MACE-MPA-0 (machine-learned potential) run on orthorhombic W₂MoO₉ in Cmmm, under biaxial strain of +3% in the (001) plane, other dimensions fixed finished: strain energy Es = 34.15 meV per atom, mean in-plane stress (negative in compression) = 10.99 GPa